Computed values

NH2 adsorbed on Ru(0001) precovered with 1.3 dmpd per nm² (1.59 nm² cell, dmpd: 2,4-dimethylpentadienyl) was studied in rev-vdW-DF2 (remark: this method missed its lab check on clean surfaces), where its formation energy referenced to gas-phase NH₃ and H₂ equals -0.62 eV. the CC(C)O adsorbate on Mo(321) was studied in optB88-vdW//rev-vdW-DF2 (remark: the same calculation in rev-vdW-DF2 missed its lab check), where its reaction energy to form it from the gases CH₄, H₂O and H₂ equals 2.85 eV. the Cl_O defect in melt-quenched amorphous InGaZnO₄ (quench rate: 270 K/ps) (on the oxygen site formerly bound to gallium at 1.87 Å, zinc at 2.03 and 2.05 Å and indium at 2.26 Å, Fermi energy at the conduction band edge, with respect to ½Cl₂ and ½O₂) was studied in HSE (remark: a learned potential made the glass; not checked against measurements; one site in one model; in a larger cell the conduction band may take its electrons; includes a lasting rearrangement of the glass), where its formation energy of the defect in the -1 charge state equals 2.32 eV.